{"compound": "Σ7(321)[-111] symmetric tilt GB of CsCl-type RuAl with P replacing Ru", "system": "1.0 at/nm² of solute", "method": "r²SCAN", "remark": "not checked against measurements", "segregation energy from the same sort of site in bulk RuAl (negative if bound) (most stable site) [eV]": -1.36}